We ran CCSD(T)//ωB97X-D3(BJ) on the gas-phase dissociative electron attachment e⁻ + SbCl2 → SbCl⁻ + Cl (remark: not checked against measurements) and found that its 0 K thermochemical limit for the reaction is 1.63 eV.
When the dissociative (e,2e) reaction of gas-phase MoSF leading to neutral MoF and the S⁺ ion is calculated with ωB97M-V//ωB97X-D3(BJ) (remark: not checked against measurements), the 0 K thermochemical limit for the reaction is 14.83 eV.
We ran r²SCAN-D4//ωB97X-D3(BJ) on the gas-phase dissociative electron attachment e⁻ + AlFBr → AlBr + F⁻ (remark: not checked against measurements) and found that its 0 K thermochemical limit for the reaction is 1.63 eV.
When the gas-phase dissociative electron attachment e⁻ + GeCl(NMe2)2 → Ge(NMe2)2⁻ + Cl is calculated with B2GP-PLYP-D3(BJ)//ωB97X-D3(BJ) (remark: not checked against measurements), the 0 K thermochemical limit for the reaction is 2.20 eV.
We ran PBE0-D3(BJ)//ωB97X-D3(BJ) on the gas-phase dissociative electron attachment e⁻ + SnMe3(OSiMe3) → SnMe3 + OSiMe3⁻ (remark: not checked against measurements) and found that its 0 K thermochemical limit for the reaction is 1.43 eV.
When the gas-phase dissociative ionization e⁻ + Te(iPr) → Te⁺ + iPr + 2 e⁻ is calculated with ωB97M-V//ωB97X-D3(BJ) (remark: not checked against measurements; a structure keeps a stray imaginary mode), the 0 K thermochemical limit for the reaction is 11.05 eV.
We ran r²SCAN-D4//ωB97X-D3(BJ) on the gas-phase ion-pair formation e⁻ + Y(OMe)3 → Y(OMe)2⁺ + OCH3⁻ + e⁻ (remark: not checked against measurements) and found that its 0 K thermochemical limit for the reaction is 8.52 eV.
When the gas-phase dissociative electron attachment e⁻ + LiH → Li⁻ + H is calculated with CCSD(T)//ωB97X-D3(BJ) (remark: not checked against measurements), the 0 K thermochemical limit for the reaction is 1.78 eV.
When the gas-phase dissociative ionization e⁻ + SiMe3I → SiMe2I + CH3⁺ + 2 e⁻ is calculated with B2GP-PLYP-D3(BJ)//ωB97X-D3(BJ) (remark: not checked against measurements), the 0 K thermochemical limit for the reaction is 13.55 eV.
When the gas-phase dissociative electron attachment e⁻ + PtMe2(cod) → PtMe(cod)⁻ (rearranged) + CH3 (cod: 1,5-cyclooctadiene) is calculated with ωB97M-V//ωB97X-D3(BJ) (remark: not checked against measurements), the 0 K thermochemical limit for the reaction is 1.87 eV.
When the gas-phase ion-pair formation e⁻ + SnHEt2 → SnEt2⁺ + H⁻ + e⁻ is calculated with CCSD(T)//ωB97X-D3(BJ) (remark: not checked against measurements), the 0 K thermochemical limit for the reaction is 8.72 eV.
We ran ωB97M-V//ωB97X-D3(BJ) on dissociative electron attachment to gas-phase MoF5Cl yielding Cl⁻ and MoF5 (remark: not checked against measurements) and found that its 0 K thermochemical limit for the reaction is -1.77 eV.
We ran PBE0-D3(BJ)//ωB97X-D3(BJ) on the gas-phase dissociative ionization e⁻ + Bi(NMe2)3 → Bi(NMe2)2⁺ + NMe2 + 2 e⁻ (remark: not checked against measurements) and found that its 0 K thermochemical limit for the reaction is 7.94 eV.
We ran ωB97M-V//ωB97X-D3(BJ) on the gas-phase dissociative electron attachment e⁻ + Me2C=CH2 → CH3CCH2⁻ + CH3 (parent molecule: isobutene) (remark: not checked against measurements) and found that its 0 K thermochemical limit for the reaction is 3.58 eV.
We ran ωB97M-V//ωB97X-D3(BJ) on the gas-phase dissociative ionization e⁻ + ScCl2(NCO) → ScCl2 + NCO⁺ + 2 e⁻ (remark: not checked against measurements; unsure, as CCSD(T) disagrees) and found that its 0 K thermochemical limit for the reaction is 16.80 eV.
When the gas-phase dissociative electron attachment e⁻ + SnCl3(NHMe) → SnCl3 + NHMe⁻ is calculated with ωB97M-V//ωB97X-D3(BJ) (remark: not checked against measurements), the 0 K thermochemical limit for the reaction is 2.34 eV.
We ran B2GP-PLYP-D3(BJ)//ωB97X-D3(BJ) on the gas-phase dissociative electron attachment e⁻ + CuCp(N2) → CuCp⁻ + N2 (remark: not checked against measurements; a structure keeps a stray imaginary mode) and found that its 0 K thermochemical limit for the reaction is 0.42 eV.
When IrF3⁻ formation by electron attachment to gas-phase IrOF3 with loss of a neutral oxygen atom is calculated with PBE0-D3(BJ)//ωB97X-D3(BJ) (remark: not checked against measurements; a ground state's spin is unsure), the 0 K thermochemical limit for the reaction is 1.03 eV.
We ran r²SCAN-D4//ωB97X-D3(BJ) on Ti⁺ production in the gas phase through e⁻ + TiI → Ti⁺ + I + 2e⁻ (remark: not checked against measurements; includes a large, rough spin-orbit shift) and found that its 0 K thermochemical limit for the reaction is 9.86 eV.
When the gas-phase ion-pair formation e⁻ + Ru(CO)3(NMe3) → Ru(CO)2(NMe3)⁻ + CO⁺ + e⁻ is calculated with r²SCAN-D4//ωB97X-D3(BJ) (remark: not checked against measurements), the 0 K thermochemical limit for the reaction is 15.02 eV.
When the gas-phase ion-pair formation e⁻ + Ru(allyl)Br → RuBr⁻ + allyl⁺ + e⁻ is calculated with r²SCAN-D4//ωB97X-D3(BJ) (remark: not checked against measurements), the 0 K thermochemical limit for the reaction is 9.97 eV.
We ran r²SCAN-D4//ωB97X-D3(BJ) on the gas-phase ion-pair formation e⁻ + GeCl3(OSiH3) → GeCl3⁻ + SiH3O⁺ (rearranged) + e⁻ (remark: not checked against measurements) and found that its 0 K thermochemical limit for the reaction is 6.73 eV.
When SiFBr2⁻ formation by electron attachment to gas-phase SiHFBr2 with loss of a neutral hydrogen atom is calculated with r²SCAN-D4//ωB97X-D3(BJ) (remark: not checked against measurements), the 0 K thermochemical limit for the reaction is 0.92 eV.
When the gas-phase dissociative ionization e⁻ + GaMe(SiMe3) → Ga(SiMe3)⁺ + CH3 + 2 e⁻ is calculated with r²SCAN-D4//ωB97X-D3(BJ) (remark: not checked against measurements), the 0 K thermochemical limit for the reaction is 8.22 eV.
When the gas-phase ion-pair formation e⁻ + Fe(allyl) → Fe⁺ + allyl⁻ + e⁻ is calculated with r²SCAN-D4//ωB97X-D3(BJ) (remark: not checked against measurements; a ground state's spin is unsure), the 0 K thermochemical limit for the reaction is 9.10 eV.
When the gas-phase ion-pair formation e⁻ + CH3F → CH3⁺ + F⁻ + e⁻ is calculated with PBE0-D3(BJ)//ωB97X-D3(BJ) (remark: not checked against measurements), the 0 K thermochemical limit for the reaction is 11.38 eV.
We ran B2GP-PLYP-D3(BJ)//ωB97X-D3(BJ) on the gas-phase dissociative ionization e⁻ + SiPh(OMe)2 → Si(OMe)2⁺ + Ph + 2 e⁻ (remark: not checked against measurements) and found that its 0 K thermochemical limit for the reaction is 10.63 eV.
We ran r²SCAN-D4//ωB97X-D3(BJ) on dissociative ionization of gas-phase ZnCl(OAc) by electron impact to give Zn(OAc)⁺ + Cl + 2e⁻ (remark: not checked against measurements) and found that its 0 K thermochemical limit for the reaction is 12.49 eV.
We ran B2GP-PLYP-D3(BJ)//ωB97X-D3(BJ) on the gas-phase ionizing electron–Si(O)HBr collision yielding Br + Si(O)H⁺ + 2e with the ion in a rearranged structure (remark: not checked against measurements) and found that its 0 K thermochemical limit for the reaction is 10.01 eV.
When the gas-phase ion-pair formation e⁻ + AlMe2(AsH3) → AlMe2⁻ + AsH3⁺ + e⁻ is calculated with B2GP-PLYP-D3(BJ)//ωB97X-D3(BJ) (remark: not checked against measurements), the 0 K thermochemical limit for the reaction is 9.15 eV.
We ran PBE0-D3(BJ)//ωB97X-D3(BJ) on the gas-phase dissociative ionization e⁻ + SH(OMe) → SH + OCH3⁺ (rearranged) + 2 e⁻ (remark: not checked against measurements) and found that its 0 K thermochemical limit for the reaction is 9.76 eV.
When the dissociative (e,2e) reaction of gas-phase TeO3 leading to neutral TeO2 and the O⁺ ion is calculated with PBE0-D3(BJ)//ωB97X-D3(BJ) (remark: not checked against measurements), the 0 K thermochemical limit for the reaction is 15.59 eV.